Simulation summary

## an O vacancy with added H near the interface of orthorhombic HfO2(100) on amorphous SiO2, 0.3 Å into the orthorhombic HfO2 from interface 1
HSE06 hybrid DFT results
remark: one site in one model; the passivant doesn't stay bonded at the defect; its depth differs with its charge; not checked against measurements
passivation reaction energy (negative if exothermic) exchanging atoms with H2 molecules, Fermi level at mid-gap of orthorhombic HfO2: -0.56 eV